| Formula | Theory | Result |
|---|---|---|
| Al(C2H5)3Cl adsorbed on Al/Co-terminated CoAl(110) | rev-vdW-DF2 | longest Al-C bond length within the adsorbate 2.52 Å; Al-H bond length within the adsorbate 2.02 Å; C-C bond length within the adsorbate 1.53 Å; C-H bond length within the adsorbate 1.14 Å; Al-Cl bond length within the adsorbate 2.34 Å |
| Al(N(CH3)2)Cp adsorbed on Al/Sc-terminated Al3Sc(111) | rev-vdW-DF2 | longest Al-C bond length within the adsorbate 2.22 Å; longest C-C bond length within the adsorbate 1.45 Å |